cubic RbBaNiH$_{6}$ (F$\bar{4}$3m) was studied in r2SCAN meta-GGA, where its mass per unit volume equals 3.77 g/cm³, its energy relative to competing phases equals 27 meV/atom, its atomisation energy per atom equals 2.75 eV atom⁻¹ and its Fermi-level density of states equals 0.20 per eV per atom.

Zn2SbI (P-4m2) was studied in r2SCAN+rVV10, where its mass per unit volume equals 5.21 g/cm³, its energy relative to competing phases equals 45 meV/atom and its atomisation energy per atom equals 2.14 eV atom⁻¹.

orthorhombic LaPdSi$_{3}$ (Cmmm) was studied in r2SCAN+rVV10, where its mass per unit volume equals 5.69 g/cm³, its atomisation energy per atom equals 5.30 eV atom⁻¹ and its Fermi-level density of states equals 0.269 per eV per atom.

orthorhombic Ag$_{2}$CdO(CO$_{3}$) (Pmn2$_{1}$) was studied in r2SCAN+rVV10, where its mass per unit volume equals 6.02 g/cm³, its energy relative to competing phases equals 223 meV/atom and its atomisation energy per atom equals 4.15 eV atom⁻¹.

cubic RhIrGa$_{2}$ (Fm$\bar{3}$m) was studied in DFT (PBEsol), where its mass per unit volume equals 13.26 g/cm³ and its Fermi-level density of states equals 0.41 per eV per atom.

orthorhombic InGaSe$_{2}$ (Pmn2$_{1}$) was studied in r2SCAN+rVV10, where its mass per unit volume equals 5.77 g/cm³, its energy relative to competing phases equals 69 meV/atom and its atomisation energy per atom equals 3.37 eV atom⁻¹.

Within r2SCAN meta-GGA, tetragonal V$_{2}$Ru (I4/mmm) is found to have a mass per unit volume of 8.52 g/cm³, an energy relative to competing phases of -10 meV/atom, an atomisation energy per atom of 5.59 eV atom⁻¹ and a Fermi-level density of states of 0.67 per eV per atom.

Within r2SCAN meta-GGA, triclinic YAs$_{2}$P$_{3}$ (P$\bar{1}$) is found to have a mass per unit volume of 4.22 g/cm³ and an atomisation energy per atom of 3.95 eV atom⁻¹.

Within r2SCAN meta-GGA, hexagonal Zr$_{6}$RuSb$_{2}$ (P$\bar{6}$2m) is found to have a mass per unit volume of 7.56 g/cm³, an energy relative to competing phases of 7 meV/atom, an atomisation energy per atom of 5.72 eV atom⁻¹ and a Fermi-level density of states of 0.96 per eV per atom.

Within r2SCAN meta-GGA, PaPt3 (Pm-3m) is found to have a mass per unit volume of 18.68 g/cm³, an energy relative to competing phases of 172 meV/atom, an atomisation energy per atom of 6.77 eV atom⁻¹ and a Fermi-level density of states of 0.88 per eV per atom.

Within r2SCAN+rVV10, monoclinic lithium tetrafluoroaurate (LiAuF$_{4}$) (P2$_{1}$/c) is found to have a mass per unit volume of 6.25 g/cm³ and an atomisation energy per atom of 3.39 eV atom⁻¹.

cubic Ba$_{2}$BiRhO$_{6}$ (Fm$\bar{3}$m) was studied in r2SCAN meta-GGA, where its mass per unit volume equals 7.52 g/cm³, its energy relative to competing phases equals 65 meV/atom, its atomisation energy per atom equals 4.75 eV atom⁻¹ and its Fermi-level density of states equals 0.55 per eV per atom.

Within r2SCAN+rVV10, triclinic Bi$_{4}$O$_{7}$ (P$\bar{1}$) is found to have a mass per unit volume of 9.32 g/cm³, an energy relative to competing phases of -9 meV/atom and an atomisation energy per atom of 4.00 eV atom⁻¹.

cubic Ca$_{3}$BiCl$_{3}$ (Pm$\bar{3}$m) was studied in r2SCAN+rVV10, where its mass per unit volume equals 3.41 g/cm³ and its atomisation energy per atom equals 3.98 eV atom⁻¹.

Na2BeTiS4 (I-4) was studied in r2SCAN meta-GGA, where its mass per unit volume equals 2.17 g/cm³, its energy relative to competing phases equals 87 meV/atom and its atomisation energy per atom equals 4.15 eV atom⁻¹.

Within r2SCAN meta-GGA, NbRhZn2 (F-43m) is found to have a mass per unit volume of 9.25 g/cm³, an energy relative to competing phases of 85 meV/atom, an atomisation energy per atom of 4.03 eV atom⁻¹ and a Fermi-level density of states of 0.07 per eV per atom.